Computed values

| Compound | Symmetry | Case | Theory | Result | experimental value |
|---|---|---|---|---|---|
| Er2Ru2Sn | C2/c | - | DFT-r2SCAN | ρ_calc 10.40 g/cm^3; signed distance to the hull of all other phases (positive above) 13 meV atom⁻¹; electronic DOS g(E_F) 0.26 per eV per atom | - |
| MgSe | P63/mmc, #194 | - | DFT-r2SCAN | ρ_calc 3.49 g/cm^3; signed distance to the hull of all other phases (positive above) 48 meV atom⁻¹; cohesive energy 3.54 eV/atom | MgSe (phase not stated): cohesive energy = 662 kJ/mol (heats of formation); MgSe (rock salt, Fm-3m): density = 4.2 g/cm³ |
| sulvanite-type Cu3TaSe4 | - | - | r²SCAN+rVV10 | ρ_calc 6.45 g/cm^3; signed distance to the hull of all other phases (positive above) -70 meV atom⁻¹; cohesive energy 4.49 eV/atom | - |
| TiMoN2 | Pnma | - | DFT-PBEsol | ρ_calc 7.54 g/cm^3; signed distance to the hull of all other phases (positive above) 55 meV atom⁻¹; electronic DOS g(E_F) 0.23 per eV per atom | - |
| AuTiRuO6 | P2/m, #10 | - | DFT-r2SCAN | ρ_calc 7.44 g/cm^3; cohesive energy 4.91 eV/atom; electronic DOS g(E_F) 0.267 per eV per atom | - |
| CoPd2 | P-3m1 | - | DFT-r2SCAN | ρ_calc 10.85 g/cm^3; signed distance to the hull of all other phases (positive above) 39 meV atom⁻¹; cohesive energy 4.28 eV/atom; electronic DOS g(E_F) 0.91 per eV per atom | - |
| KBa3Sr2Mn6O18 | P63/mcm, #193 | - | DFT-r2SCAN | ρ_calc 5.63 g/cm^3; signed distance to the hull of all other phases (positive above) 54 meV atom⁻¹; cohesive energy 5.15 eV/atom; electronic DOS g(E_F) 0.47 per eV per atom | - |
| WMo2C3 | R32 | - | DFT-r2SCAN | ρ_calc 10.99 g/cm^3; signed distance to the hull of all other phases (positive above) 0 meV atom⁻¹; cohesive energy 7.18 eV/atom; electronic DOS g(E_F) 0.16 per eV per atom | - |
| MgHf12PbGe4C6 | P-6 | - | DFT-r2SCAN | ρ_calc 11.49 g/cm^3; signed distance to the hull of all other phases (positive above) 78 meV atom⁻¹; cohesive energy 6.73 eV/atom; electronic DOS g(E_F) 0.39 per eV per atom | - |
| Ti5CuAl4 | P4/m, #83 | spin-unpolarized | DFT-r2SCAN | ρ_calc 4.37 g/cm^3; cohesive energy 4.53 eV/atom; electronic DOS g(E_F) 0.909 per eV per atom | - |
| SmNi4In | F-43m, #216 | - | DFT-r2SCAN | ρ_calc 9.52 g/cm^3; signed distance to the hull of all other phases (positive above) 0 meV atom⁻¹; electronic DOS g(E_F) 0.64 per eV per atom | - |
| KGdAc2O4I2 | P4/mmm, #123 | - | r²SCAN+rVV10 | ρ_calc 6.61 g/cm^3; signed distance to the hull of all other phases (positive above) 84 meV atom⁻¹; cohesive energy 5.74 eV/atom | - |
| MnBr3 | Fddd, #70 | - | r²SCAN+rVV10 | ρ_calc 4.55 g/cm^3; signed distance to the hull of all other phases (positive above) 15 meV atom⁻¹; cohesive energy 2.90 eV/atom | - |
| BaGe | P212121, #19 | - | DFT-r2SCAN | ρ_calc 5.35 g/cm^3; signed distance to the hull of all other phases (positive above) 50 meV atom⁻¹; cohesive energy 3.63 eV/atom | - |
| ordered SnTe0.25Se1.75 | R3m, #160 | - | r²SCAN+rVV10 | ρ_calc 5.79 g/cm^3; signed distance to the hull of all other phases (positive above) 23 meV atom⁻¹; cohesive energy 3.30 eV/atom | - |
| IrZnAl2 | Fm-3m, #225 | - | r²SCAN+rVV10 | ρ_calc 9.38 g/cm^3; signed distance to the hull of all other phases (positive above) 180 meV atom⁻¹; cohesive energy 4.65 eV/atom; electronic DOS g(E_F) 0.26 per eV per atom | - |